compound & method & remark & nearest-neighbour N–N distance [Å] & minimum N–Ta interatomic distance [Å] & nearest-neighbour Ta–Ta distance [Å] \\
\hline
(33-64)-twin boundary in WC-prototype TaN & r2SCAN & a lower structure may exist & 2.70 & 2.02 & 2.83 \\